| Crystal | Space group | Functional | Result |
|---|---|---|---|
| Na3Mg2SbSe6 | #12 | r²SCAN + spin-orbit coupling | spin-orbit-induced spin splitting in the valence band 0.00 meV; valence-band spin-splitting strength α_v 0.00 eV Å; SOC-induced conduction-band spin splitting 0.00 meV; spin-splitting coefficient α_CB 0.00 eV Å |
| C4H5CuN2S3 | P21/c | r²SCAN + spin-orbit coupling | spin-orbit-induced spin splitting in the valence band 0.00 meV; valence-band spin-splitting strength α_v 0.00 eV Å; SOC-induced conduction-band spin splitting 0.00 meV; spin-splitting coefficient α_CB 0.00 eV Å |
| Li8PdO6 | #148 | r²SCAN + spin-orbit coupling | spin-orbit-induced spin splitting in the valence band 0.00 meV; valence-band spin-splitting strength α_v 0.00 eV Å; SOC-induced conduction-band spin splitting 0.00 meV; spin-splitting coefficient α_CB 0.00 eV Å |
| SrCa2PbSe4 | #10 | r²SCAN + spin-orbit coupling | spin-orbit-induced spin splitting in the valence band 0.00 meV; valence-band spin-splitting strength α_v 0.00 eV Å; SOC-induced conduction-band spin splitting 0.00 meV; spin-splitting coefficient α_CB 0.00 eV Å |
| AlNbO4 | I41md | r²SCAN + spin-orbit coupling | spin-orbit-induced spin splitting in the valence band 0.00 meV; SOC-induced conduction-band spin splitting 11 meV; spin-splitting coefficient α_CB 0.10 eV Å |
| Sr3Rh2O6 | #167 | r²SCAN + spin-orbit coupling | spin-orbit-induced spin splitting in the valence band 0.00 meV; valence-band spin-splitting strength α_v 0.00 eV Å; SOC-induced conduction-band spin splitting 0.00 meV; spin-splitting coefficient α_CB 0.00 eV Å |
| RbBBr4 | #63 | r²SCAN + spin-orbit coupling | spin-orbit-induced spin splitting in the valence band 0.00 meV; valence-band spin-splitting strength α_v 0.00 eV Å; SOC-induced conduction-band spin splitting 0.00 meV; spin-splitting coefficient α_CB 0.00 eV Å |
| Ac2ZrN2S2 | I4/mmm | r²SCAN + spin-orbit coupling | spin-orbit-induced spin splitting in the valence band 0.00 meV; valence-band spin-splitting strength α_v 0.00 eV Å; SOC-induced conduction-band spin splitting 0.00 meV; spin-splitting coefficient α_CB 0.00 eV Å |